DFT results

compound & theory & remark & result \\
\hline
crystalline MgTa on an amorphous Al$_2$O$_3$ substrate, interfacial oxygen 7 nm⁻² & r2SCAN & a learned potential made the glass; this method failed its lab check & gate electrode EWF 3.373 eV \\
Si(001)–Cr$_3$Si interface, with segregated Ca & r²SCAN with HSE06 band edges & this method failed its lab check & electron injection barrier 0.35 eV; hole injection barrier 0.77 eV \\
Sb(0001) on top of tetragonal zirconia-type ZrO$_2$(001) & r²SCAN+rVV10 with HSE06 band edges & - & electron injection barrier 1.19 eV \\
CaF$_2$(110) on a SrBi$_2$Ta$_2$O$_9$(100) substrate & r²SCAN+rVV10 with HSE06 band edges & - & valence band offset E$_v$(CaF$_2$) − E$_v$(SrBi$_2$Ta$_2$O$_9$) -2.53 eV; conduction band offset E$_c$(CaF$_2$) − E$_c$(SrBi$_2$Ta$_2$O$_9$) 3.23 eV \\
GeSe(001)/KCl(110) junction & r²SCAN+rVV10 & - & W$_{sep}$ 0.18 J/m2; shortest distance across the interface 2.80 Å; potential step due to the interface dipole 0.81 eV \\
Ta$_2$C(01$\bar{1}$1)/CdZnTe$_2$(100) [zincblende (110)] junction & r²SCAN+rVV10 & this method failed a lab check: work of separation & W$_{sep}$ 1.38 J/m2 \\
amorphous SiO2/largely crystalline HfO2 with an oxide layer of Ta & r2SCAN & a learned potential made the glass & V$_t$ shift -0.119 V; extra thickness 3.309 Å; E$_{form}$ per cation w.r.t. crystalline oxide 0.171 eV \\
P63/mmc MoS2(0001) on Pna21 CdP2(100) & r²SCAN+rVV10 & - & W$_{sep}$ 0.38 J/m2; shortest distance across the interface 2.86 Å; potential step due to the interface dipole 0.06 eV \\
GdAlO$_3$(100) on a Na$_2$S$_5$(011) substrate & r²SCAN+rVV10 with HSE06 band edges & 4f levels left out & valence band offset E$_v$(GdAlO$_3$) − E$_v$(Na$_2$S$_5$) -1.47 eV; conduction band offset E$_c$(GdAlO$_3$) − E$_c$(Na$_2$S$_5$) 2.58 eV \\
YMg(111)/hexagonal MoTe$_2$(0001) junction & r²SCAN+rVV10 & - & shortest distance across the interface 3.01 Å; potential step due to the interface dipole -1.47 eV \\
CoSn(10$\bar{1}$0)/TiC(100) junction & r²SCAN+rVV10 & - & W$_{sep}$ 2.33 J/m2; shortest distance across the interface 1.79 Å; contact potential across the interface -0.10 eV \\
PdSi(011)/Rh$_2$O$_3$(010) junction & r²SCAN+rVV10 & - & shortest distance across the interface 1.69 Å; potential step due to the interface dipole -0.75 eV \\